Computed values

When Y6Sn2TeSe3 (C2/m) is calculated with r2SCAN+rVV10 (remark: metallic, and in good metals electrons carry most of the heat), the Pugh's ratio B/G is 1.65, the vl is 4.60 km s⁻¹, the sound velocity vT (shear mode) is 2.66 km s⁻¹, the vm is 2.96 km s⁻¹, the Debye characteristic temperature is 294 K and the κ_min is 0.62 W/(m·K). When Mg₄Rh₅Ir (P4/mmm, #123) is calculated with r2SCAN meta-GGA, the distance between the nearest magnesium and rhodium atoms is 2.65 Å and the distance between the nearest rhodium and iridium atoms is 2.67 Å. When C₁₂H₈BrF₃N₂O₃ (P1̄, #2) is calculated with r2SCAN+rVV10 shifted to the HSE06 gap, the refractive index along the a axis at 589 nm is 1.54, the n(589 nm) at 26° from the b axis is 2.01 and the principal refractive index at 589 nm (axis inclined 36° to c) is 2.28. When La₂MgPd₃Sb₄ (P4̄m2, #115) is calculated with r2SCAN meta-GGA, the lanthanum 5d density of states at the Fermi energy per eV per lanthanum atom is 0.45, the lanthanum 4f density of states at the Fermi energy per eV per lanthanum atom is 0.070, the palladium 4d density of states at the Fermi energy per eV per palladium atom is 0.19, the antimony 5s density of states at the Fermi energy per eV per antimony atom is 0.039 and the antimony 5p density of states at the Fermi energy per eV per antimony atom is 0.22. When VPt8Zn2 (C2/m) is calculated with r2SCAN meta-GGA, the formation energy per atom is -0.41 eV/atom. We ran r2SCAN meta-GGA on La₂Ir₄InGe₃ (P4̄m2, #115) and found that its interband ε2 at 0.5 eV is 31, its interband ε2 at 0.75 eV is 43, its interband ε2 at 1 eV is 29, its interband ε2 at 1.25 eV is 26, its interband ε2 at 1.5 eV is 21 and its interband ε2 at 2 eV is 17. When ordered BaMg₂Sn₁.₅Ge₀.₅ (P4̄m2, #115) is calculated with r2SCAN meta-GGA, the formation energy per atom is -0.54 eV/atom. We ran r2SCAN+rVV10 on BaZr₄Te₈ (R3̄m, #166) and found that its number of electrons in occupied 5p states per Te atom is 4.5 and its EF-referenced center of mass of the occupied Te 5p partial DOS is -3.15 eV. When CoGe (P63/mmc) is calculated with r2SCAN meta-GGA, the resistivity–mean free path product along the worst axis is 13.3 ×10⁻¹⁶ Ω m². When BiZn₂O₂(PO₄) (Pnma, #62) is calculated with r2SCAN meta-GGA, the number of electrons in occupied 3p states per P atom is 1.0, the band center ε_3p − E_VBM of occupied P states is -5.91 eV, the number of electrons in occupied 2p states per O atom is 5.1 and the band center ε_2p − E_VBM of occupied O states is -3.43 eV. When TiGaAl₄ (Cmc2₁, #36) is calculated with r2SCAN meta-GGA, the number of electrons in occupied 3p states per Al atom is 2.1 and the EF-referenced center of mass of the occupied Al 3p partial DOS is -4.21 eV. We ran r2SCAN meta-GGA on Sc₃Pd₂Ag₃ (P6̄2m, #189) and found that its number of electrons in occupied 3d states per Sc atom is 1.8, its EF-referenced center of mass of the occupied Sc 3d partial DOS is -2.21 eV, its number of electrons in occupied 4d states per Pd atom is 9.3, its EF-referenced center of mass of the occupied Pd 4d partial DOS is -3.71 eV, its number of electrons in occupied 4d states per Ag atom is 9.8 and its EF-referenced center of mass of the occupied Ag 4d partial DOS is -5.02 eV.